Computed values

tungstenite (tungsten disulfide) (space group P63/mmc), H_i–V_S pair, 2H, expt. lattice, q = -1, defect point group C_3v; DFT-r2SCAN (remark: the ground state's spin is unsure); average distance between the defect H atom and 3 neighboring W atoms: 2.032 angstrom; total spin magnetic moment: 2 μB
amorphous InGaZnO_x (In/Ga/Zn molar ratio 1/4/1), O atom (bonded to 1 In and 2 Ga; to 3 Ga without the defect; 2.56 Å from the defect) at interstitial H (charge -1; as H on metal; nearest metals Ga at 1.7 Å, Zn at 1.9 Å, Ga at 2.5 Å, Ga at 2.6 Å and Ga at 3.2 Å); DFT-r2SCAN (remark: such values missed their lab check; a learned potential made the glass; usually not the lowest form at this charge); C_Q (e²qQ/h) of ¹⁷O: 5.26 MHz; quadrupole asymmetry parameter η: 0.61
hydrolysis of the Si–N bond in the silicon nitride cluster model Si(OH)3-NHSi(OH)3 by water in aqueous solution, 3 further explicit waters, in pure water, a second alternative to the lowest path found, associative path; PBE0-D3(BJ)/SMD//B3LYP-D4 (remark: this method missed its lab check; ωB97M-V's Si-N barriers are far below those from measured etch rates); free energy of activation ΔG_act (25 °C, max. rise from reactants or any prior minimum): 66.3 kJ mol⁻¹
interstitial oxygen near the SiO2-on-Si0.5Ge0.5(001) interface, Si0.5Ge0.5 strained to Si, 0.3 Å into the amorphous SiO2 from interface 1, bonded to 2 Si at charge 0, bonded to 2 Si at charge -2, Fermi level at the VBM of Si0.5Ge0.5, against O2 molecules; DFT-HSE06 (remark: one site in one model; its rebonding leaves an atom further out short of a bond; not checked against measurements); formation energy, charge state -1: -0.37 eV; formation energy, charge state -2: 0.26 eV
hexagonal 2H-MoSe2 (P63/mmc) with Se sites 2.08% occupied by C (6.7×10²⁰ dopants/cm³), layered bulk, neutral dopants in a periodic supercell, undoped r2SCAN+rVV10 lattice parameters, without SOC; r2SCAN on r2SCAN+rVV10 geometries (remark: not checked against measurements); valence-band shift ΔE_v relative to the undoped crystal, aligned at the host cores: -0.141 eV; Bloch character retained by the valence band edge: 79 %; percentage contribution of carbon to the valence band maximum (VBM): 3.0 %; ΔE_CBM (doped minus undoped, host cores aligned): -0.004 eV; Bloch character retained by the conduction band edge: 91 %; atom-projected weight of C at the conduction band edge E_C: 1.4 %
amorphous In-Ga-Zn oxide (In:Ga:Zn = 2:1:1), metal atom (of those within 4 Å) whose 1s level changes most at interstitial H (charge +1); DFT-r2SCAN (remark: such values missed their lab check; a learned potential made the glass; some sites include a lasting rearrangement of the glass); mean abs(C_Q) of ⁷¹Ga for 7 sites with Ga as that atom: 19.4 MHz; minimum absolute ⁷¹Ga quadrupolar coupling constant C_Q among 7 sites where that atom is Ga: 15.0 MHz; maximum magnitude of C_Q(⁷¹Ga) over 7 such Ga sites: 25.4 MHz; 1σ variability of the ⁷¹Ga QCC magnitude (C_Q) among 7 Ga sites: 4.0 MHz
α-cristobalite SiO2(101) with 4.9 single silanols per nm², band of the antisymmetric Si-C stretch of CH3 bonded to Si (mixed with the motion of the slab's own bonds; rock of CH3 bonded to Si; 2 modes per cell) at the reacting site before the step O-SiMe3* + HfCl4 → O-HfCl3* + SiMe3Cl (earlier: SiMe3(NMe2) binds at O-H and loses NMe2 as HNMe2), 1.6 nm² cell; DFT-PBEsol (remark: not checked against measurements; less sure, as it couples to atoms that were held; rough, from few k-points); total in-plane IR intensity per cell (both components added): 260 km/mol
gaseous SiH(OSiH3), name: hydrido(siloxo)silicon; binary-encounter-Bethe (BEB) theory on G0W0 levels//ωB97X-D3(BJ) (remark: this method missed its lab check); peak value of the total electron ionisation cross-section Q_ion: 9.67 Å²
Cu_i near the SiO2/Si3N4 interface, 0.5 Å into the amorphous SiO2 from interface 2, bonded to 2 N + 2 O at charge +2, bonded to 1 N + 1 O + 2 Si at charge -1, Fermi level at the VBM of amorphous Si3N4, against fcc Cu; DFT-HSE06 (remark: one site in one model; not converged with the cell's size; a hybrid's energy for a metal is a doubtful reference; not checked against measurements); formation energy, charge state -1: 6.13 eV
Nb substituting for Ti in amorphous Ti42Si8N50, mean value over the sites sampled; PBEsol on r2SCAN geometries (remark: not checked against measurements; a learned potential made the glass; sites were chosen for an easy hop of the host's atom); solute–vacancy binding energy for an adjacent Ti vacancy (positive = attraction): 0.03 eV; jump barrier into an adjacent titanium vacancy: 1.36 eV
amorphous InGaZnO_x (In/Ga/Zn molar ratio 3/2/1), In atom (bonded to 5 O; to 4 O without the defect; 3.82 Å from the defect) at interstitial H (charge -1; as H on metal; nearest metals Ga at 1.7 Å, Ga at 1.9 Å, Ga at 2.8 Å, Ga at 2.9 Å and In at 3.3 Å); HSE06 on r2SCAN geometries (remark: such values missed their lab check, which had only other elements; a learned potential made the glass; usually not the lowest form at this charge); C_Q (e²qQ/h) of ¹¹⁵In: -284 MHz
ZrB2 (space group P6/mmm), C migration by the interstitial mechanism, on the way C takes a site of B and pushes that atom out, at the highest saddle for diffusion within the (001) plane, C next to 2 B, host B displaced off the lattice sites; DFT-r2SCAN; lower local-mode energy ħω_⊥ of carbon transverse to the path (frozen host): 49 meV; higher vibrational energy ħω of C perpendicular to the migration path (host atoms fixed): 139 meV
single W adatom at a close-packed step of Rh(100); transition-state theory on r2SCAN+rVV10 with PBEsol's prefactor (remark: this method missed its lab check on barriers; the adatom is metastable, as it's lower once it enters or rearranges the surface; the program warned about an electronic state; the slab's magnetism may be an artefact; the prefactor is assumed, and may be tenfold off); step-edge exchange rate per path for adatom descent at 25 °C: 1e+06 s⁻¹; step-edge exchange rate per path for adatom descent at 100 °C: 2e+07 s⁻¹; step-edge exchange rate per path for adatom descent at 250 °C: 5.6e+08 s⁻¹; step-edge exchange rate per path for adatom descent at 400 °C: 3.6e+09 s⁻¹
AlN(10-10), with one OH on each top Al and one H on each top N, band of the O-H stretch of weakly hydrogen-bonded OH bonded to Al (3 modes per cell) at the reacting site before the step O-H* + SiMe3(NMe2) → O-SiMe3* + HNMe2, 0.9 nm² cell; DFT-PBEsol; intensity-weighted mean harmonic frequency: 3616 cm^-1
interfacial Ta at coincident W(001)/TiN(001), 0.80 nm² of interface per solute atom, surface cell ratio 8:9, relative rotation 45°, residual TiN strain -0.2% / -0.2%; DFT-PBEsol (remark: not checked against measurements; an idealized interface, with no sites tried inside the TiN); ΔE_seg for the most stable segregation site, bulk W substitutional reference (negative = attractive): -0.14 eV
bare Cu2O(111), surface Cu atom (bonded to O, and to N of the adsorbate; 0.3 Å below the adsorbate-free surface's top heavy atom) beside intact adsorbed SiMe2(NMe2)2, coverage 0.81 per nm²; HSE06 ΔSCF on r2SCAN+rVV10 geometries (remark: its lab check passed, but had no case like this; another termination may be more stable; the surface is metastable, as it has a lower form; less sure for a transition metal in a compound); Cu 2p3/2 core-level shift with respect to the substrate line: 0.34 eV
orthorhombic Hf0.5Zr0.5O2(100)/amorphous SiO2 stack, O atom (bonded to 2 Hf at 2.00 to 2.26 Å and 2 Zr at 2.22 to 2.28 Å; 3.2 Å from the defect's centre; 2.4 Å into the orthorhombic Hf0.5Zr0.5O2 from the interface) at an O vacancy with added F (charge +1; 0.4 Å into the orthorhombic Hf0.5Zr0.5O2 from the interface) in a stack; PBEsol ΔSCF on HSE06 geometries (remark: atoms' shifts narrowly missed their lab check; one small model of the interface; the alloy is an ordered stand-in); ΔBE (O 1s, same atom, with defect minus without): 0.55 eV; ΔE_B^initial(O 1s) vs. the same atom without the defect: 0.43 eV; final-state (screening) contribution to the O 1s binding energy shift relative to the same atom in the defect-free structure: 0.12 eV
amorphous In-Ga oxide (In:Ga = 1:2), O atom (neighbours Ga at 1.83 Å (which has 4 O), In at 2.12 Å (5 O), In at 2.26 Å (6 O)), defect-free, quenched sample 5, 1 eV broadening, energy scale calibrated to ZnO's measured peak; LAK with a full core hole on r2SCAN geometries (remark: not checked against measurements; a learned potential made the glass); absorption cross-section at the only O K-edge peak: 1.24 Mb
pristine RuAl(110), ordered monolayer of the amine C8H19N (R-NH2 → RNH2*, R = octyl), packing density 5.32 molecules/nm², 2 per supercell; optB88-vdW on rev-vdW-DF2 geometries (remark: not checked against measurements; r2SCAN+rVV10's magnetism here may be an artefact); per-molecule reaction energy ΔE_r (from the uncoated surface and gaseous reactant, ΔE_r < 0 favorable): -1.76 eV
thermal ALD of TiN on N/Ti-terminated TiN(100) from Ti(CH3)2Cp2, then N2H4, doses: 10 Pa for 2 s then 100 Pa for 10 s, with 5 s purges; a mean-field microkinetic model on r2SCAN+rVV10//rev-vdW-DF2 (worse than guessing on published processes) (remark: this model missed its lab check; the model lacks some of a nitride's states, so a lack of growth may be false; the model has no sink for the precursor's carbon, so any that stays limits growth; no growth of TiN; that may be false, as this functional puts deposition too far uphill); net growth per cycle of nitrogen at a deposition temperature of 100 °C: 0.00 atoms/nm²; net growth per cycle of titanium at a deposition temperature of 100 °C: 0.00 atoms/nm²; net growth per cycle of nitrogen at a deposition temperature of 300 °C: 0.0050 atoms/nm²; net growth per cycle of titanium at a deposition temperature of 300 °C: 0.0050 atoms/nm²
α-alumina, V_Al–C_Al pair, charge +2, C1 but nearly C3 symmetry, local vibrational mode: the 3rd highest of 3, mostly of atoms other than the defect's C; DFT-r2SCAN (remark: the ground state's spin is unsure); proportion of the vibrational mode's kinetic energy carried by an O neighbour 1.29 Å away from the C of the defect (greatest share of 3 such neighbours): 0.33; fraction of the mode's kinetic energy on an O atom 1.29 Å from the defect's C (2nd largest fraction among 3 such atoms): 0.33; mode kinetic energy fraction on O at 1.29 Å from the defect C atom (3rd highest value among 3 such neighbors): 0.33
monoclinic hafnium oxide, Lu_Hf–Lu_Hf pair, total magnetic moment 0 μB for q = 0 and 1 μB for q = -1, metastable configuration at q = -1; HISS (remark: one charge is never the lowest (negative U); one vibration describes it poorly; from an extrapolated curve; such values missed their lab check); S_HR in charge state 0, from the geometry of charge state -1: 59
wurtzite gallium nitride (space group P63mc), Fe_Ga–Be_Ga pair, charge -1, spin 5/2, about C1 symmetry, nucleus: Ga with 4 N at 1.94 to 1.96 Å, 3.24 Å from the atom with the most spin; DFT-HSE06; ⁶⁹Ga nuclear quadrupole coupling eQV_zz/h: 2.47 MHz; η: 0.58; net unpaired spin inside the atomic Voronoi polyhedron: 0.009 electrons; integrated s spin density inside the atomic PAW sphere: 0.002 electrons; p-orbital spin population in the atom's PAW sphere: 0.004 electrons; d-projected spin magnetization within the atom's PAW sphere: 0.003 electrons
amorphous oxide of Ga and Zn in the atomic ratio 5:1, O atom (bonded to 2 Ga and 2 Zn; 2.61 Å from the defect) at an O vacancy holding one H (charge -1; as H on metal; the missing O was bonded to 2 Ga and 2 Zn; nearest metals Zn at 1.6 Å, Ga at 1.8 Å, Ga at 2.1 Å, Zn at 2.2 Å and Ga at 3.2 Å); DFT-r2SCAN (remark: not checked against measurements; a learned potential made the glass; metals trap two of the electrons; without the cell's charged background, about 0.2 eV higher per unit of positive charge; with the core hole its sign may differ); O 1s binding energy shift in the initial-state approximation, relative to the O mean in the pristine film: -0.76 eV; defect-induced initial-state shift in the O 1s binding energy of the same atom: -0.22 eV
ordered In0.25Al0.75P (space group P-43m), O_P, atomically ordered alloy; DD-RSH-CAM (remark: this method missed its lab check); maximum stable charge state, q_max: 1 e; lowest charge state that is stable: -1 e
reaction of adsorbed H2O with adsorbed Cl to give adsorbed HCl and adsorbed OH on Ru(0001) pre-covered with 5.9 Cl atoms per nm², A = 1.02 nm²; harmonic transition-state theory on rev-vdW-DF2 (remark: this method missed its lab check on clean surfaces' barriers); log10 of the forward rate constant in site⁻¹ s⁻¹ at 200 °C and unit coverages: -0.1; log10 of the forward rate constant in site⁻¹ s⁻¹ at 300 °C and unit coverages: 2.2; log10 of the forward rate constant in site⁻¹ s⁻¹ at 400 °C and unit coverages: 3.8; log10 of the reverse rate constant in s⁻¹ at 300 °C, per site at unit coverages: 12.3
Cu6Sn5 (space group C2/c), η′-phase structure, axes b < c < a, β = 98°, in shear on (110) along [-110], other stresses relaxed; DFT-PBEsol; shear force per unit deformed area at 19.2% shear strain: 6.21 GPa; shear force per unit deformed area at 21% shear strain: 6.16 GPa; shear force per unit deformed area at 24.5% shear strain: 3.95 GPa
gaseous Cr(CO)4(NH3), name: amminetetracarbonylchromium; binary-encounter-Bethe (BEB) theory on G0W0 levels//ωB97X-D3(BJ) (remark: not checked against measurements); σ_ion (total, electron impact, 8 eV): 0.264 Å²; σ_ion (total, electron impact, 10 eV): 1.01 Å²; σ_ion (total, electron impact, 12 eV): 1.69 Å²; σ_ion (total, electron impact, 15 eV): 2.87 Å²; σ_ion (total, electron impact, 20 eV): 6.60 Å²; σ_ion (total, electron impact, 30 eV): 12.7 Å²
C interstitial near the amorphous HfO2/amorphous InGaZn4O7 interface, located 0.4 Å inside the amorphous HfO2 layer from interface 2, coordinated by 3 O at charge +4 and by 2 O + 1 Zn at charge +2; DFT-HSE06 (remark: one site in one model; one charge is only metastable; not converged with the cell's size; its depth differs with its charge; this method missed its lab check; includes rebonding); energy of the vertical +3 → +4 charge transition level measured from the valence band edge of amorphous InGaZn4O7: 1.13 eV; ionic relaxation energy in charge state +4 after a vertical transition from charge state +3: 3.06 eV; total mass-weighted displacement, +4/+3: 19.6 amu^½ Å
Al(CH3)3 on Al/Co-terminated CoAl(110) with 3.3 preadsorbed PF3 per nm², A = 0.91 nm²; optB88-vdW//rev-vdW-DF2 (remark: the same calculation in rev-vdW-DF2 missed its lab check on clean surfaces; it may split as it lands); adsorption energy, with more negative values meaning stronger binding: -0.82 eV
β-ZrF4(100) with one added ZrF4 unit, ligand transfer F* + SOCl2 → Cl* + SOFCl, which hands Cl to the added Zr atom (originally bonded to 6 F), 1.54 nm² cell; rev-vdW-DF2//r2SCAN+rVV10 (remark: r2SCAN+rVV10 missed its lab check on barriers; a higher saddle may lie on the way; the barrier may be largely the molecule's release from another site); activation energy E_a, referenced to the adsorbed state: 1.05 eV; ΔE_TS (relative to the separated reactants): 0.36 eV; reverse barrier height referenced to the adsorbed products: 0.34 eV; overall activation barrier including product desorption (maximum energy increase from any state to a subsequent one): 1.05 eV
amorphous oxide of Ga and Zn in the atomic ratio 1:5, Zn atom (neighbours O at 1.87, 1.91, 2.07, 2.15 and 2.46 Å; nearest metal Ga at 2.72 Å; 2.26 Å from the defect) at interstitial H (charge +1; as a hydroxyl; nearest metals Zn at 2.3 Å, Zn at 2.3 Å, Zn at 2.5 Å, Zn at 2.6 Å and Zn at 2.6 Å); LAK on r2SCAN geometries (remark: such values missed their lab check; a learned potential made the glass); ⁶⁷Zn C_Q: -30.1 MHz; quadrupole asymmetry parameter η: 0.59